Ga4Co3Fe (space group P4/mmm) / r2SCAN (remark: doubtful) / crystallographic density Dx 8.862 g/cm^3 / mean distance to the closest neighbouring atom 2.480 Å / a-axis lattice constant 2.835 Å / length of lattice vector c 11.92 Å / mean distance between the iron site and the 14 closest atoms 2.745 Å